Simulation summary

Task: estimate the DFT (r2SCAN) result for Y3Pt4Ge4 [Immm] (remark: metallic, and in good metals electrons carry most of the heat).
Answer: B/G ratio 1.95, P-wave velocity VP 4.70 km/s, shear wave velocity 2.59 km/s, mean sound speed 2.89 km/s, Debye temperature (ΘD) 325 K and minimum lattice thermal conductivity 0.78 W/mK

Task: estimate the DFT (r2SCAN) result for Ca2Au2Al3 [C2/m].
Answer: real part ε1 of the complex permittivity for 633 nm light -7.0 and imaginary part of the dielectric constant at a wavelength of 633 nm 18

Task: estimate the DFT (r2SCAN) result for Au9InBi2 [P-1].
Answer: mean Bader basin volume V_Bader of Au 20.5 Å³, mean Bader basin volume V_Bader of In 17.5 Å³ and mean Bader basin volume V_Bader of Bi 23.2 Å³

Q: What does r²SCAN+U give for MnPaSbO6 [P-31c]?
A: The separation of the two highest valence bands in the VBM spin channel is 0.04 eV.

Q: What does DFT (r2SCAN) give for SrCu2Al3 [#63]?
A: The ratio of absorption cross-section to particle volume for a small sphere suspended in water at wavelengths of 400 to 700 nm is 11 μm²/μm³ and the ratio of absorption cross-section to particle volume for a small sphere suspended in water at wavelengths of 700 to 1350 nm is 3.8 μm²/μm³.

Q: What does DFT (r2SCAN) give for Y2Zn4Ga3Al [#115]?
A: The dNN(Zn–Ga) is 2.39 angstrom, the dNN(Zn–Al) is 2.55 angstrom and the dNN(Y–Ga) is 3.11 angstrom.

Task: estimate the DFT (r2SCAN) result for SrAg2Ga2 [#139].
Answer: absorptive part of the interband relative permittivity at 3 eV 5.8 and absorptive part of the interband relative permittivity at 5 eV 5.8

Q: What does r²SCAN+rVV10 give for La6PTe3S2 [#12]?
A: The mean Bader basin volume V_Bader of La is 23.7 Å³, the mean Bader basin volume V_Bader of P is 32.1 Å³, the mean Bader basin volume V_Bader of Te is 41.5 Å³ and the mean Bader basin volume V_Bader of S is 28.9 Å³.

Q: What does DFT (r2SCAN) give for Sr2Rh3CuAs4 [#115]?
A: The bandwidth of hyperbolic dispersion is 0.00 eV and the ⟨ε2^inter⟩ (800–2500 nm) is 31.

Task: estimate the DFT (r2SCAN) result for Pd3Cu2Au2 [#12].
Answer: ratio of absorption cross-section to particle volume for a small sphere suspended in water at wavelengths of 400 to 700 nm 20 μm²/μm³ and ratio of absorption cross-section to particle volume for a small sphere suspended in water at wavelengths of 700 to 1350 nm 4.4 μm²/μm³

Q: What does hybrid DFT (HSE06) give for FrCaAlF6 [Imma]?
A: The theoretical energy gap is 8.76 eV.

Task: estimate the DFT (r2SCAN) result for SrCu3Si [#74].
Answer: colour parameter L* 80, CIELAB a* 1, color parameter b* 5 and chroma (C*ab) 5

Q: What does DFT (r2SCAN) give for Ni4GaSn [#26]?
A: The mean Bader basin volume V_Bader of Ni is 11.9 Å³, the mean Bader basin volume V_Bader of Ga is 11.8 Å³ and the mean Bader basin volume V_Bader of Sn is 15.4 Å³.

Q: What does DFT (r2SCAN) give for V4MnRu [P4/mmm]?
A: The elastic shear modulus is 106 GPa, the modulus of elasticity is 257 GPa, the transverse contraction ratio is 0.22, the theoretical density is 7.61 g/cm3, the bulk modulus −V(∂P/∂V) is 150 GPa and the A^U is 0.16.

Task: estimate the DFT (r2SCAN) result for Sc4Pd9Al24 [#2].
Answer: formation energy -0.71 eV atom⁻¹

Q: What does r²SCAN+rVV10 give for K11Cd2Sb5 [#2]?
A: The mean Bader basin volume V_Bader of K is 25.8 Å³, the mean Bader basin volume V_Bader of Cd is 31.8 Å³ and the mean Bader basin volume V_Bader of Sb is 65.8 Å³.

Q: What does DFT (r2SCAN) give for TlHgAs3S6 [#14]?
A: The thallium 6s occupation number per atom is 2.0, the normalized first moment of the occupied Tl 6s projected density of states about the VBM is -4.09 eV, the thallium 6p occupation number per atom is 0.9, the mercury 5d occupation number per atom is 9.9, the normalized first moment of the occupied Hg 5d projected density of states about the VBM is -6.36 eV and the arsenic 4s occupation number per atom is 1.8.

Task: estimate the DFT (r2SCAN) result for Sc2AgZn3 [#69].
Answer: unscreened Drude plasma energy 4.78 eV, smallest eigenvalue of the unscreened plasma frequency tensor 3.92 eV, lowest-energy plasmon 6.83 eV, quasi-static Q_LSPR (−ε1/ε2) at 633 nm 0.67, solar absorptance of an opaque sample 38 % and T_vis of a 10 nm film 39 %

Task: estimate the r²SCAN+rVV10 result for C18H12BeN2O2S2 [#41].
Answer: electron DOS mass mde 4.6 mₑ, conduction-band effective DOS at 300 K 2.5e+20 cm^-3, spacing of the two lowest CBs 0.00 eV, hole effective mass mp* 6.8 mₑ, hole DOS mass mdh 6.1 mₑ and VB effective density of states at 300 K 3.8e+20 cm^-3

Task: estimate the DFT (r2SCAN) result for Hf2ZrAl [#123].
Answer: density of states at the Fermi level with spin-orbit coupling 0.83 per eV per atom and cohesive energy with SOC 5.57 eV atom⁻¹

Q: What does DFT (r2SCAN) give for Tb3Si2O6Cl5 [C2/m]?
A: The chlorine 3p occupation number per atom is 5.5 and the normalized first moment of the occupied Cl 3p projected density of states about the VBM is -1.15 eV.

Q: What does r²SCAN+rVV10 give for Rb2CePa2Te6 [C2/m]?
A: The site-resolved magnetic moment (Ce) is 1.08 μB and the site-resolved magnetic moment (Pa) is 1.33 μB.

Task: estimate the DFT (r2SCAN) result for the 99Ru Mössbauer spectrum of Hf2VRu5B2 [P4/mbm].
Answer: mean IS (vs. metallic Ru) -0.11 mm/s

Task: estimate the r²SCAN+U result for Cr2O5 [P212121].
Answer: dNN(Cr–O) 1.63 angstrom

Task: estimate the r²SCAN with spin–orbit coupling result for Ta2VTe2Se4 [#156].
Answer: magnetocrystalline anisotropy coefficient -8.37 MJ/m³, E_MCA -3.8 meV per magnetic atom and magnetization due to electron spin 0.14 T

Task: estimate the r²SCAN+rVV10 result for Ba4NiI3 [#13].
Answer: formation energy -1.16 eV atom⁻¹

Q: What does r²SCAN+rVV10 give for PtTe2 [#63]?
A: The dNN(Pt–Te) is 2.65 angstrom.

Task: estimate the DFT (r2SCAN) result for La5Rh2O12 [#12].
Answer: T_MFA 176 K and Curie–Weiss temperature 96 K

Q: What does r²SCAN+rVV10 give for Cs4AgBr3 [#65]?
A: The volume per atom is 48.2 Å³ per atom.

Task: estimate the hybrid DFT (HSE06) result for Cu2O3 [#65].
Answer: theoretical energy gap 0.00 eV

Task: estimate the r²SCAN+rVV10 result for C13H16N2O3 [#2].
Answer: carbon 2p occupation number per atom 2.8, normalized first moment of the occupied C 2p projected density of states about the VBM -5.39 eV, hydrogen 1s occupation number per atom 0.6, normalized first moment of the occupied H 1s projected density of states about the VBM -6.31 eV, oxygen 2p occupation number per atom 4.8 and normalized first moment of the occupied O 2p projected density of states about the VBM -4.21 eV

Q: What does DFT (r2SCAN) give for Sc2HfCo [Pnma]?
A: The EFG Vzz (Sc) is -2.97 ×10²¹ V/m², the Sc quadrupolar asymmetry parameter ηQ is 0.64, the modulus of the scandium nuclear quadrupole coupling e²Qq/h is 15.8 MHz, the position of the highest-frequency peak in the scandium NQR spectrum is 3.24 MHz, the EFG Vzz (Hf) is -14.4 ×10²¹ V/m² and the Hf quadrupolar asymmetry parameter ηQ is 0.25.